Simulation summary

Compound	Space group	Case	Method	Remark	Surface energy [J m-2]
Mg3S2Se(010) surface	Cc, no. 9	t_film = 12.2 Å	HSE06 hybrid DFT	-	0.55
AgOF(010) surface	C2/m, no. 12	t_film = 4.8 Å	HISS	doubtful: it includes the strain energy of another functional's geometry	0.24
Zn6Mg6Ca(10-11) surface	P6/mmm, no. 191	t_film = 12.6 Å	PET-OMAD-S (machine-learned potential)	-	0.85
B5P2AsSb2	Imm2	(010) surface, 6.8 Å film	optB86b-vdW	doubtful: it includes the strain energy of another functional's geometry	1.53
InTi3(001) surface	Pmmn, no. 59	t_film = 10.5 Å	DFT (PBEsol)	-	1.72
Na2ThP2	P-3m1	(10-11) surface, 10.1 Å film	SevenNet-0 (machine-learned potential)	-	0.53
GaIn2Te3(100) surface	I4/mmm, no. 139	t_film = 8.6 Å	MACE-MPA-0 (machine-learned potential)	-	0.12
ZrRhAu	I4mm	(110) surface, 12.1 Å film	PET-OMAD-S (machine-learned potential)	-	1.39
Ga8Co2Mn(110) surface	Cmmm, no. 65	t_film = 6.4 Å	PET-OMat-S (machine-learned potential)	-	0.98
HfTiGe	I4/mmm	(001) surface, 22.1 Å film	HSE06 hybrid DFT	doubtful: it includes the strain energy of another functional's geometry	1.87
Sc2LaNO2(11-20) surface	P-3m1, no. 164	t_film = 9.7 Å	HSE06 hybrid DFT	doubtful: it includes the strain energy of another functional's geometry	1.86
PtY5S4(100) surface	I4/mmm, no. 139	t_film = 7.8 Å	r2SCAN meta-GGA	-	1.23